| Compound | Space group | Case | Theory | Remark | Result |
|---|---|---|---|---|---|
| Co2ZrSi2 | I4/mmm, tetragonal | ε_biax = -2% in the (110) plane | SevenNet-l3i5 (machine-learned potential) | - | energy relative to the unstrained structure 10.96 meV per atom; direction-averaged in-plane stress σ_ip (positive for tension) -6.568 GPa |
| Al2PAs | Pm | on the lattice of Ga2PAs | GFN1-xTB (tight binding) | without LO-TO splitting | top zone-centre optical mode 361 cm⁻¹ |
| Rb4PtPdF12 | R-3m, rhombohedral | ε_biax = -2.4% in the (0001) plane | DFT (PBE) | - | energy relative to the unstrained structure 2.076 meV per atom; direction-averaged in-plane stress σ_ip (positive for tension) -0.700 GPa |
| HfCrSb2 | P-3m1 | - | DFT (PBEsol) | - | atomic volume 21.6 Å³ per atom |
| Bi2FeAlO6 | R3, rhombohedral | -0.5% axial strain in the [0001] direction | MACE-MPA-0 (machine-learned potential) | not the ground state | atomic volume 12.3 Å³ per atom |
| ordered Cd0.75Hg0.25Se | P3m1, trigonal | - | r2SCAN meta-GGA | - | theoretical minimum direct band gap 0.463 eV |
| Pb2ZrNbO6 | P4/mmm, tetragonal | -2.4% axial strain in the [100] direction | DFT (PBE) | - | DOS within ~0.2 eV of E_F 0.377 states/eV per atom |
| InAg7O4 | P2/m | - | DFT (PBEsol) | - | mass per unit volume 7.323 g/cm3; mean NN distance 2.088 Å; cell length a 4.793 Å; cell length b 6.083 Å; unit-cell edge length c 7.446 Å; conventional unit cell angle β 102.7 degrees |